Crystal & Symmetry & Theory & Remark & Computed electronic band gap [eV] \\
\hline
K$_2$CdNiCl$_6$ & R$\bar{3}$m & r2SCAN+U+rVV10 & - & 2.74 \\
CaMnN$_3$ & Cmcm & HSE06 hybrid DFT & - & 0.00 \\
K$_2$SrCl$_4$ & Pbam & HSE06 hybrid DFT & - & 6.54 \\
CsHoSnCl$_6$ & P312 & HSE06 hybrid DFT & 4f levels left out & 4.82 \\
LiBaPaTe3 & P21/m & HSE06 hybrid DFT & - & 0.00 \\
Sc$_2$NbCo$_2$ & Immm & r2SCAN meta-GGA & - & 0.00 \\
KMgBr2Cl & P21/m & HSE06 hybrid DFT & - & 5.51 \\
KLiGa$_2$H$_8$ & R$\bar{3}$ & HSE06 hybrid DFT & - & 6.14 \\